First-principles data

r2SCAN+rVV10 gives Fe_4 on O-terminated TiN(111), O filling every site of the next N layer (lowest heaped or upright form) (remark: an idealized termination) a shortest Fe-Fe bond length in the cluster of 2.35 angstrom, a shortest adsorbate–O(surface) distance of 2.04 angstrom, a net Bader charge of the cluster of 2.45 e, a net Hirshfeld spin moment of the cluster of 12.8 μB and a metal–support adhesion energy of the whole cluster, with the free cluster held in its adsorbed shape (positive if bound) of 4.98 eV.